Calculated properties

## PbCd5S6 [R3, #146], lattice fixed to that of PbCd5Se6
GGA-PBEsol results
calculated lowest direct band-gap energy E_dir: 1.398 eV

## AgCuZnSiSe4 [I-4, #82], (100)-plane biaxial strain: -1%
GGA-PBEsol results
calculated lowest direct band-gap energy E_dir: 0.240 eV

## Tl2CdZnF6 [P4/mmm, #123], (001)-plane biaxial strain: +1.2%
r²SCAN results
calculated lowest direct band-gap energy E_dir: 4.337 eV

## Li2LaAlO4 [I-42m, #121]
GW (G0W0 from PBEsol) results
calculated lowest direct band-gap energy E_dir: 7.058 eV

## CdHfN2 [R-3m, #166], (0001)-plane biaxial strain: -0.8%
HSE results
calculated lowest direct band-gap energy E_dir: 3.313 eV
strain-induced change in total energy: 2.542 meV per atom
avg. in-plane stress (+ = tension): -3.917 GPa

## ZnAlBO4 [I-4, #82], P = 8 GPa
HSE results
calculated lowest direct band-gap energy E_dir: 6.589 eV

## B2NP [Pmn21], -2.25% uniaxial strain along [010]
r²SCAN results
calculated lowest direct band-gap energy E_dir: 0.992 eV

## MgZrIrAl [F-43m]
HSE results
calculated lowest direct band-gap energy E_dir: 2.005 eV

## Sb2ScAlO6 [R3m, #160], under +2.25% shear between [1-100] and [0001]
HSE results
calculated lowest direct band-gap energy E_dir: 4.463 eV

## Cu2CdSiTe3Se [Cm]
B3LYP results
calculated lowest direct band-gap energy E_dir: 1.512 eV

## AgInTe2 [I-42d], -1.6% biaxial strain in the (100) plane
M11 results
calculated lowest direct band-gap energy E_dir: 5.059 eV
measured: unstrained AgInTe2 (I-42d): smallest direct gap = 1.12 eV (300 K, absorption)

## SbGaSe2Te [Cm]
HSE06+D3(BJ) results
remark: doubtful: it relaxed to a cell whose proportions differ from the given one's by over 8%
calculated lowest direct band-gap energy E_dir: 0.102 eV